DFT results

1. ordered Sc0.5In0.25Al0.25N [Cmmm]: DFT-r2SCAN lattice constant a 6.285 Å, lattice constant b 8.917 Å, lattice constant c 3.124 Å, density 5.458 g/cm³, mean distance to the nearest neighbour 2.172 Å
2. AsSeBr [P3m1]: rev-vdW-DF2 calculated band gap 1.00 eV
3. chalcopyrite ZnGeSb2: PET-OMAD-S+D3(BJ) (machine-learned potential) volume 27.1 Å³/atom
4. CoSiN2 [P63/mmc]: DFT-HSE06 volume 9.6 Å³/atom
5. MgPtZn [Amm2]: HISS density of states within about 0.2 eV of the Fermi level 0.207 states/eV per atom
6. V2In [I4/mmm]: PET-OMat-S (machine-learned potential) (remark: without LO-TO splitting) highest zone-center phonon 287 cm-1
7. ordered Sr2Mg0.5Zn0.5AlIn2 [P1]: DFT-r2SCAN formation energy -0.44 eV/atom
8. GaPOSe2S [P1]: DFT-r2SCAN hole mass (harmonic mean over directions) 1.478 m_e, highest zone-centre vibration of the computed cell 967.6 cm⁻¹, energy of mixing from GaPOS3 and GaPOSe3 in the P1 structure -0.480 meV/atom
9. YRhC2 [Amm2]: DFT-HSE06 density of states within about 0.2 eV of the Fermi level 0.133 states/eV per atom
10. AuAlS2 [R-3m]: DFT-PBEsol (remark: without LO-TO splitting) highest zone-center phonon 473 cm-1
11. La2AgCu [P4/mmm]: PET-OMat-S (machine-learned potential) (remark: without LO-TO splitting) highest zone-center phonon 104 cm-1
12. Pd6AgAu3Sb2 [Cm]: DFT-r2SCAN (remark: doubtful: it relaxed to a cell whose proportions differ from the given one's by over 8%) density of states within about 0.4 eV of the Fermi level 0.399 states/eV per atom, shear modulus (Hill average) 24.63 GPa, Young's modulus (Hill average) 69.77 GPa, Poisson's ratio (Hill average) 0.416, longitudinal speed of sound in a polycrystal 3.639 km/s, transverse speed of sound in a polycrystal 1.379 km/s